Crystal & System & Functional & Remark & Result \\
\hline
reaction [TaO(OH)3(H2O)2] + HF ⇌ [TaF(OH)4(H2O)] + H2O in aqueous solution & - & r²SCAN-D4/SMD//B3LYP-D4 with 12 explicit outer waters & not checked against measurements, and ωB97M-V/SMD's mean absolute error on binding constants is 1.8 log units & log10 equilibrium constant (25 °C) 6.0 \\
the aqueous equilibrium [Ti(OH)4(H2O)2] + C4H7NO4 ⇌ [Ti(C4H5NO4)(OH)2(H2O)] + 3 H2O & ligand, in any protonation state: iminodiacetate & r²SCAN-D4/SMD//B3LYP-D4 with 12 explicit outer waters & not checked against measurements, and ωB97M-V/SMD's mean absolute error on binding constants is 1.8 log units & log10 equilibrium constant (25 °C) 12.2 \\
reaction [Hf(OH)4(H2O)2] + NH2OH ⇌ [Hf(NH2O)(OH)3(H2O)2] + H2O in aqueous solution & ligand, in any protonation state: hydroxylamine & LC-ωPBE-D3(BJ)/SMD//B3LYP-D4 with no outer waters & not checked against measurements, and ωB97M-V/SMD's mean absolute error on binding constants is 8.1 log units & log10 equilibrium constant (25 °C) 2.6 \\
reaction [Ge(C2O4)(OH)2(H2O)2] + C2H2O4 ⇌ [Ge(C2O4)2(H2O)2] + 2 H2O in aqueous solution & ligand, in any protonation state: oxalate & PBE0-D3(BJ)/SMD//B3LYP-D4 with no outer waters & not checked against measurements, and ωB97M-V/SMD's mean absolute error on binding constants is 8.1 log units & log10 equilibrium constant (25 °C) 3.5 \\
[Sb(OH)3](aq) + C2H4O2 ⇌ [Sb(C2H3O2)(OH)2(H2O)](aq) & ligand, in any protonation state: acetate & PBE0-D3(BJ)/SMD//B3LYP-D4 with no outer waters & not checked against measurements, and ωB97M-V/SMD's mean absolute error on binding constants is 8.1 log units & log10 equilibrium constant (25 °C) -1.8 \\
aqueous-phase reaction [TiO(H2O)5]²⁺ + C6H8O7 → [Ti(C6H7O7)(OH)(H2O)3]²⁺ + 2 H2O & ligand, in any protonation state: citrate & ωB97M-V/SMD//B3LYP-D4 with no outer waters & not checked against measurements, and ωB97M-V/SMD's mean absolute error on binding constants is 8.1 log units & log10 equilibrium constant (25 °C) 0.0; standard Gibbs free energy of reaction at 25 °C 0.2 kJ/mol \\
[WO2F3(H2O)]⁻ + HF = [WOF4(OH)]⁻ + H2O (aqueous) & - & r²SCAN-D4/SMD//B3LYP-D4 with 12 explicit outer waters & not checked against measurements, and ωB97M-V/SMD's mean absolute error on binding constants is 1.8 log units & log10 equilibrium constant (25 °C) -3.1 \\
reaction of [Ge(OH)6]²⁻ with C6H8O7 in water to give [Ge(C6H4O7)(OH)2(H2O)]²⁻ plus 3 H2O & ligand, in any protonation state: citrate & LC-ωPBE-D3(BJ)/SMD//B3LYP-D4 with no outer waters & not checked against measurements, and ωB97M-V/SMD's mean absolute error on binding constants is 8.1 log units & log10 equilibrium constant (25 °C) 28.7 \\